Calculated properties

Q: What does HISS give for RbIn2BiI6 in R3?
A: The stiffness matrix element C13 is 8.92 GPa, the stiffness matrix element C33 is 11.80 GPa, the stiffness matrix element C44 is 3.98 GPa, the Poisson's ratio from the Hill-averaged bulk and shear moduli is 0.421, the isotropic aggregate V_P is 1.722 km s⁻¹ and the transverse elastic wave velocity in the polycrystal is 0.636 km s⁻¹.

Task: estimate the DFT (PBEsol) result for Fe3Sn2Pb in P-6m2.
Answer: stiffness matrix element C13 40.34 GPa, stiffness matrix element C33 185.2 GPa, stiffness matrix element C44 46.98 GPa, largest atomic spin magnetic moment 2.000 Bohr magnetons, Poisson's ratio from the Hill-averaged bulk and shear moduli 0.271 and isotropic aggregate V_P 4.218 km s⁻¹

Q: What does DFT (PBEsol) give for MgY2Ag in P4mm?
A: The stiffness matrix element C13 is 46.72 GPa, the stiffness matrix element C33 is 57.58 GPa, the stiffness matrix element C44 is 28.54 GPa, the Drude ħω_p (rms average over x, y and z) is 3.664 eV, the basal-plane Drude plasma energy ħω_p is 3.841 eV and the Drude plasma energy ħω_p along the c axis is 3.281 eV.

Task: estimate the DFT (PBEsol) result for FeGeF6 in R-3.
Answer: stiffness matrix element C13 26.30 GPa, stiffness matrix element C33 87.49 GPa, stiffness matrix element C44 44.51 GPa, largest atomic spin magnetic moment 3.541 Bohr magnetons, Poisson's ratio from the Hill-averaged bulk and shear moduli 0.151 and isotropic aggregate V_P 3.964 km s⁻¹

Q: What does r2SCAN meta-GGA give for MgLaAg2 in R-3m?
A: The stiffness matrix element C13 is 44.59 GPa, the stiffness matrix element C33 is 60.46 GPa, the stiffness matrix element C44 is 24.34 GPa, the Poisson's ratio from the Hill-averaged bulk and shear moduli is 0.332, the isotropic aggregate V_P is 3.591 km s⁻¹ and the transverse elastic wave velocity in the polycrystal is 1.801 km s⁻¹.

Task: estimate the DFT (PBEsol) result for Ba2AgP in R3m.
Answer: stiffness matrix element C13 15.81 GPa, stiffness matrix element C33 36.20 GPa, stiffness matrix element C44 14.53 GPa, Poisson's ratio from the Hill-averaged bulk and shear moduli 0.290, isotropic aggregate V_P 2.914 km s⁻¹ and transverse elastic wave velocity in the polycrystal 1.586 km s⁻¹

Task: estimate the DFT (PBEsol) result for TiTaZnC in R3m.
Answer: stiffness matrix element C13 102.1 GPa, stiffness matrix element C33 240.9 GPa, stiffness matrix element C44 74.15 GPa, Drude ħω_p (rms average over x, y and z) 4.034 eV, basal-plane Drude plasma energy ħω_p 4.170 eV and Drude plasma energy ħω_p along the c axis 3.747 eV

Task: estimate the DFT (PBEsol) result for EuLaPd2Sb2 in P-3m1.
Answer: stiffness matrix element C13 46.88 GPa, stiffness matrix element C33 68.13 GPa, stiffness matrix element C44 35.39 GPa, largest atomic spin magnetic moment 6.704 Bohr magnetons, Poisson's ratio from the Hill-averaged bulk and shear moduli 0.328 and isotropic aggregate V_P 3.655 km s⁻¹

Q: What does DFT-LDA give for ordered In0.2Al0.8P in I-4?
A: The stiffness matrix element C13 is 64.42 GPa, the stiffness matrix element C33 is 127.0 GPa, the stiffness matrix element C44 is 59.76 GPa, the Poisson's ratio from the Hill-averaged bulk and shear moduli is 0.271, the estimated Vickers hardness (empirical correlation) is 6.937 GPa and the isotropic aggregate V_P is 6.975 km s⁻¹.

Task: estimate the DFT (PBEsol) result for Ba2Zn2O2SeTe in P3m1.
Answer: stiffness matrix element C13 30.22 GPa, stiffness matrix element C33 71.73 GPa, stiffness matrix element C44 24.16 GPa, Poisson's ratio from the Hill-averaged bulk and shear moduli 0.299, isotropic aggregate V_P 3.846 km s⁻¹ and transverse elastic wave velocity in the polycrystal 2.058 km s⁻¹

Q: What does DFT (PBEsol) give for CaCu2Si in R-3m?
A: The stiffness matrix element C13 is 24.22 GPa, the stiffness matrix element C33 is 100.6 GPa, the stiffness matrix element C44 is 18.42 GPa, the Drude ħω_p (rms average over x, y and z) is 5.412 eV, the basal-plane Drude plasma energy ħω_p is 6.140 eV and the Drude plasma energy ħω_p along the c axis is 3.530 eV.

Q: What does DFT (PBEsol) give for Sr4CdS5 in I4/mmm?
A: The stiffness matrix element C13 is 23.85 GPa, the stiffness matrix element C33 is 122.4 GPa, the stiffness matrix element C44 is 24.43 GPa, the Poisson's ratio from the Hill-averaged bulk and shear moduli is 0.252, the isotropic aggregate V_P is 4.932 km s⁻¹ and the transverse elastic wave velocity in the polycrystal is 2.839 km s⁻¹.

Task: estimate the DFT (PBEsol) result for AuCu in P-6m2.
Answer: stiffness matrix element C13 131.4 GPa, stiffness matrix element C33 265.8 GPa, stiffness matrix element C44 49.50 GPa, Poisson's ratio from the Hill-averaged bulk and shear moduli 0.394, isotropic aggregate V_P 3.846 km s⁻¹ and transverse elastic wave velocity in the polycrystal 1.607 km s⁻¹

Q: What does DFT (PBEsol) give for AgCuHgSiS4 in I-4?
A: The stiffness matrix element C13 is 66.03 GPa, the stiffness matrix element C33 is 90.97 GPa, the stiffness matrix element C44 is 30.08 GPa, the Poisson's ratio from the Hill-averaged bulk and shear moduli is 0.362, the isotropic aggregate V_P is 4.443 km s⁻¹ and the transverse elastic wave velocity in the polycrystal is 2.063 km s⁻¹.

Q: What does DFT-LDA give for ordered Rb0.5Cs0.5ScTe2 in P-6m2?
A: The stiffness matrix element C13 is 23.53 GPa, the stiffness matrix element C33 is 69.36 GPa, the stiffness matrix element C44 is 24.51 GPa, the Poisson's ratio from the Hill-averaged bulk and shear moduli is 0.257, the isotropic aggregate V_P is 3.526 km s⁻¹ and the transverse elastic wave velocity in the polycrystal is 2.016 km s⁻¹.

Q: What does SG4 give for Mg2SiGeP4 in I-4?
A: The stiffness matrix element C13 is 63.75 GPa, the stiffness matrix element C33 is 74.59 GPa, the stiffness matrix element C44 is 45.94 GPa, the Poisson's ratio from the Hill-averaged bulk and shear moduli is 0.324, the isotropic aggregate V_P is 6.445 km s⁻¹ and the transverse elastic wave velocity in the polycrystal is 3.288 km s⁻¹.

Q: What does SG4 give for RbAlTe2 in I4/mcm?
A: The stiffness matrix element C13 is 7.81 GPa, the stiffness matrix element C33 is 57.78 GPa, the stiffness matrix element C44 is 12.20 GPa, the Poisson's ratio from the Hill-averaged bulk and shear moduli is 0.235, the isotropic aggregate V_P is 2.753 km s⁻¹ and the transverse elastic wave velocity in the polycrystal is 1.619 km s⁻¹.

Task: estimate the DFT (PBEsol) result for GaBP2 in R3m.
Answer: stiffness matrix element C13 49.80 GPa, stiffness matrix element C33 281.9 GPa, stiffness matrix element C44 73.56 GPa, Poisson's ratio from the Hill-averaged bulk and shear moduli 0.208, estimated Vickers hardness (empirical correlation) 12.20 GPa and isotropic aggregate V_P 7.608 km s⁻¹

Task: estimate the DFT (PBEsol) result for FeCo2Al4 in I4/mmm.
Answer: stiffness matrix element C13 105.6 GPa, stiffness matrix element C33 251.5 GPa, stiffness matrix element C44 116.5 GPa, largest atomic spin magnetic moment 0.095 Bohr magnetons, Poisson's ratio from the Hill-averaged bulk and shear moduli 0.236 and isotropic aggregate V_P 7.544 km s⁻¹

Q: What does HSE06 hybrid DFT give for HfCu in P4/nmm?
A: The stiffness matrix element C13 is 101.5 GPa, the stiffness matrix element C33 is 186.3 GPa, the stiffness matrix element C44 is 65.98 GPa, the Poisson's ratio from the Hill-averaged bulk and shear moduli is 0.294, the isotropic aggregate V_P is 4.187 km s⁻¹ and the transverse elastic wave velocity in the polycrystal is 2.263 km s⁻¹.

Task: estimate the DFT (PBEsol) result for BaSrAuZn in R3m.
Answer: stiffness matrix element C13 9.45 GPa, stiffness matrix element C33 19.97 GPa, stiffness matrix element C44 5.72 GPa, Drude ħω_p (rms average over x, y and z) 3.540 eV, basal-plane Drude plasma energy ħω_p 3.709 eV and Drude plasma energy ħω_p along the c axis 3.176 eV

Q: What does DFT (PBEsol) give for Hf2InO in R3m?
A: The stiffness matrix element C13 is 131.6 GPa, the stiffness matrix element C33 is 203.7 GPa, the stiffness matrix element C44 is 43.69 GPa, the Drude ħω_p (rms average over x, y and z) is 3.116 eV, the basal-plane Drude plasma energy ħω_p is 2.956 eV and the Drude plasma energy ħω_p along the c axis is 3.413 eV.

Task: estimate the HSE12 result for Ca2HFCl2 in P-4m2.
Answer: stiffness matrix element C13 37.63 GPa, stiffness matrix element C33 40.66 GPa, stiffness matrix element C44 32.46 GPa, Poisson's ratio from the Hill-averaged bulk and shear moduli 0.268, isotropic aggregate V_P 5.303 km s⁻¹ and transverse elastic wave velocity in the polycrystal 2.986 km s⁻¹

Q: What does vdW-DF-cx give for InPCl6 in P312?
A: The stiffness matrix element C13 is 2.36 GPa, the stiffness matrix element C33 is 18.72 GPa, the stiffness matrix element C44 is 3.02 GPa and the Poisson's ratio from the Hill-averaged bulk and shear moduli is 0.273.